Simulation summary

Formula & Symmetry & System & Method & Shortest S-Si distance [Å] & Shortest S-W distance [Å] & Distance of S from the nearest ideal Si site [Å] & Length of S's hop [Å] \\
\hline
WSi2 & No. 139 & S(i) diffusion, at the highest saddle for diffusion within the (001) plane, S next to 2 Si and 3 W & DFT-r2SCAN & 2.03 & 2.13 & 1.47 & 1.27 \\